* YScAu2Ga2(11-20) slab (space group P-3m1), 6.6 Å thick film: optB88-vdW (remark: doubtful: it includes the strain energy of another functional's geometry) specific surface energy 1.52 J m-2
* SrGaSiH(11-20) slab (space group P3m1), 8.3 Å thick film: hybrid DFT (HSE06) (remark: doubtful: it includes the strain energy of another functional's geometry) specific surface energy 0.86 J m-2
* Cd2ZnWO6(010) slab (space group P21/c), 8.2 Å thick film: DFT (PBEsol) specific surface energy 0.90 J m-2
* NpSi(001) slab (space group Cmcm), 17.0 Å thick film: DFT (r2SCAN) specific surface energy 1.44 J m-2
* Hf2Pt2InSb(110) slab (space group I-42d), 4.5 Å thick film: r2SCAN+D3(BJ) specific surface energy 1.94 J m-2
* Cr2TaNbC4(11-20) slab (space group R-3m), 7.7 Å thick film: r2SCAN+rVV10 (remark: doubtful: it includes the strain energy of another functional's geometry) specific surface energy 3.68 J m-2
* LiLuTe2(11-20) slab (space group P-3m1), 8.4 Å thick film: hybrid DFT (HSE06) specific surface energy 0.54 J m-2
* ZrTiSn(10-10) slab (space group P-62m), 12.9 Å thick film: DFT (PBEsol) specific surface energy 2.08 J m-2
* Hf2Mo2C3(001) slab (space group C2/m), 10.4 Å thick film: hybrid DFT (HSE06) (remark: doubtful: it includes the strain energy of another functional's geometry) specific surface energy 2.46 J m-2
* Pb4CdS3Se2(100) slab (space group I4mm), 4.2 Å thick film: PET-MAD-S 1.6 (machine-learned potential) specific surface energy 0.21 J m-2
* TaWN(100) slab (space group P4/nmm), 4.6 Å thick film: r2SCAN+SOC specific surface energy 3.58 J m-2
* TiSbTe(100) slab (space group Immm), 11.1 Å thick film: HISS (remark: doubtful: it includes the strain energy of another functional's geometry) specific surface energy 1.01 J m-2
* Mg4Pt2InAl(11-20) slab (space group P-6m2), 4.5 Å thick film: DFT (r2SCAN) specific surface energy 1.02 J m-2
* YRh2Zn4(100) slab (space group P42/mnm), 3.7 Å thick film: r2SCAN+SOC (remark: doubtful: it includes the strain energy of another functional's geometry) specific surface energy 1.49 J m-2
* Zr2S3 (space group R-3), (11-20) surface, 9.2 Å film: DFT-LDA (remark: doubtful: it includes the strain energy of another functional's geometry) specific surface energy 1.01 J m-2
* Au2SnBi2(010) slab (space group P21/m), 4.3 Å thick film: DFT (PBEsol) specific surface energy 0.38 J m-2
* NiCuIn4(101) slab (space group P4/mmm), 3.6 Å thick film: DFT-LDA (remark: doubtful: it includes the strain energy of another functional's geometry) specific surface energy 0.91 J m-2
* RuIrCuAl(110) slab (space group P4mm), 6.1 Å thick film: DFT (r2SCAN) specific surface energy 2.26 J m-2
* Mg4Sn3(100) slab (space group Immm), 8.1 Å thick film: hybrid DFT (HSE06) (remark: doubtful: it includes the strain energy of another functional's geometry) specific surface energy 0.63 J m-2
* Ag2Cu7(100) slab (space group C2/m), 5.2 Å thick film: DFT (r2SCAN) specific surface energy 1.42 J m-2
* Ti3Nb3GeSi2(10-10) slab (space group P-62m), 5.9 Å thick film: r2SCAN+D3(BJ) specific surface energy 3.13 J m-2
* Ca2Mg3Ag(10-10) slab (space group P63/mmc), 15.8 Å thick film: r2SCAN+D4 (remark: doubtful: it includes the strain energy of another functional's geometry) specific surface energy 0.71 J m-2
* Cd2ZnSeTe2(010) slab (space group Cm), 6.6 Å thick film: DFT (r2SCAN) specific surface energy 0.32 J m-2
* Pt6Ga8Ge(10-11) slab (space group R-3), 11.8 Å thick film: DFT (PBEsol) specific surface energy 1.44 J m-2